crystal; symmetry; case; method; remark; near-Fermi-level density of states (DOS, window half-width ≈ 0.2 eV) [states/eV per atom]
fcc Au(111) surface; -; film thickness 9.5 Å; DFT (r2SCAN); -; 0.295
CrMo3N4(11-20) surface; P-6m2; film thickness 7.0 Å; DFT (r2SCAN); doubtful; 0.487